{"formula": "Hf3PtC2", "sg": "P-3m1", "xc": "r²SCAN", "net moment [μB per atom]": 0.00}
{"formula": "triclinic Cu₃AgPO₂", "sg": "P1, no. 1", "xc": "r2SCAN+rVV10", "remark": "the magnetic order is undecided", "net moment [μB per atom]": 0.04}
{"formula": "BaTi2O4", "sg": "P4/mmm", "xc": "r2SCAN+U", "net moment [μB per atom]": 0.00}
{"formula": "chalcopyrite AgAlTe₂", "xc": "r²SCAN", "net moment [μB per atom]": 0.00}
{"formula": "orthorhombic V₂Mo₃S₁₀", "sg": "Cmcm, no. 63", "xc": "r2SCAN+rVV10", "remark": "the magnetic order is undecided", "net moment [μB per atom]": 0.09}
{"formula": "triclinic IrMo₃O₁₂", "sg": "P1, no. 1", "xc": "r2SCAN+U", "net moment [μB per atom]": 0.00}
{"formula": "hexagonal Zr₂SiN₄", "sg": "P6₃/mmc, no. 194", "xc": "r²SCAN", "net moment [μB per atom]": 0.00}
{"formula": "rhombohedral Ni₃IrO₆", "sg": "R3, no. 146", "xc": "r²SCAN", "net moment [μB per atom]": 0.30}
{"formula": "tetragonal Ni₂Pd₄Te", "sg": "P4/mmm, no. 123", "xc": "PBEsol", "remark": "the magnetic order is undecided", "net moment [μB per atom]": 0.19}
{"formula": "MnNbN", "sg": "P4/nmm", "xc": "r²SCAN", "net moment [μB per atom]": 0.00}
{"formula": "LiMnSe2", "sg": "Fd-3m", "xc": "r²SCAN", "net moment [μB per atom]": 1.00}
{"formula": "orthorhombic InGeSb", "sg": "Pmn2₁, no. 31", "xc": "r2SCAN+rVV10", "net moment [μB per atom]": 0.00}
{"formula": "tetragonal Ta₄FeSi", "sg": "P4/mcc, no. 124", "xc": "r²SCAN", "net moment [μB per atom]": 0.00}
{"formula": "orthorhombic Y₂O₃", "sg": "Fddd, no. 70", "xc": "r²SCAN", "net moment [μB per atom]": 0.00}
{"formula": "rhombohedral Pt₂ZrSe₄", "sg": "R-3m, no. 166", "xc": "r2SCAN+rVV10", "net moment [μB per atom]": 0.00}
{"formula": "TiFe2Ni4Zn2Al3", "sg": "P-3m1", "xc": "r²SCAN", "remark": "the magnetic order is undecided", "net moment [μB per atom]": 0.31}
{"formula": "Ga3Br5", "sg": "Cmcm", "xc": "r2SCAN+rVV10", "net moment [μB per atom]": 0.00}
{"formula": "Mg2Ni6Ga5", "sg": "Pm-3", "xc": "r²SCAN", "net moment [μB per atom]": 0.00}
{"formula": "CrNb12O10", "sg": "I4mm", "xc": "r²SCAN", "remark": "the magnetic order is undecided", "net moment [μB per atom]": 0.00}
{"formula": "trigonal IrP₂O₅", "sg": "P321, no. 150", "xc": "r2SCAN+rVV10", "net moment [μB per atom]": 0.00}
{"formula": "triclinic ZnHfRuO₆", "sg": "P-1, no. 2", "xc": "r²SCAN", "remark": "the magnetic order is undecided", "net moment [μB per atom]": 0.04}
{"formula": "MnF3", "sg": "Pnma", "xc": "r2SCAN+U+rVV10", "net moment [μB per atom]": 1.00}
{"formula": "triclinic V₂MoO₅", "sg": "P-1, no. 2", "xc": "r2SCAN+U", "net moment [μB per atom]": 0.38}
{"formula": "Pt2ThO4", "sg": "I41/a", "xc": "r²SCAN", "net moment [μB per atom]": 0.00}